Calculated properties

[DFT (LDA)] CoPt2 (No. 189): magnetization M = 0.90 Bohr magnetons per atom
[hybrid DFT (HSE06)] (010) Zn3S2Te surface (No. 44), thickness t = 11.9 Å: EA = 3.33 eV
[DFT (r2SCAN)] (100) Fe2Pt4Pd3 surface (No. 12), thickness t = 8.2 Å: magnetization M = 1.02 Bohr magnetons per atom
[MACE-MPA-0 (machine-learned potential)] Pd5AuIn6 (No. 10), neutral Au on the Pd site (site 1 of 3), 24 atoms per supercell, pure elements as reference (remark: doubtful): E_form = 0.87 eV
[HISS] Cu2Sn3 (R-3c): density of states N(E) averaged over approximately EF ± 0.2 eV = 0.332 states/eV per atom
[DFT (LDA)] BaAuAl6 (No. 123), Ga replacing Al (5-fold site), substitution level 1/24 (remark: doubtful: it includes the strain energy of another functional's geometry): substitution energy = -0.51 eV
[HISS] UPtGa (P-62m): magnetization M = 0.73 Bohr magnetons per atom [experiment: saturation moment per atom = 0.4 μB (Fe2P type, polycrystal, 4.2 K, spontaneous moment)]
[hybrid DFT (HSE06)] Hf6NiPd5Ga6 (P-6), close pair (remark: doubtful: it includes the strain energy of another functional's geometry): pair binding energy (negative = bound) = -0.076 eV
[DFT (LDA)] Cd6HgS5Se2 (No. 160), neutral Se vacancy defect (next to 1 Cd and 3 Hg), 42 atoms per supercell, pure elements as reference (remark: doubtful: it includes the strain energy of another functional's geometry): E_form = 2.03 eV
[DFT (PBEsol)] Y3IrAl3SnGe (No. 143), neutral Al vacancy defect, 27-atom simulation cell: density of states N(E) averaged over approximately EF ± 0.4 eV = 0.358 states/eV per atom
[DFT (PBEsol)] V2WSi2 (No. 127): single-crystal elastic constant C33 = 296.9 GPa, single-crystal elastic constant C44 = 138.3 GPa, νH = 0.273, isotropic aggregate VP = 6.681 km s⁻¹, vt (polycrystal) = 3.736 km s⁻¹, θD^el = 523.6 K
[hybrid DFT (HSE06)] ScIr2NiB (No. 123), neutral B vacancy defect, 30-atom simulation cell: density of states N(E) averaged over approximately EF ± 0.4 eV = 0.435 states/eV per atom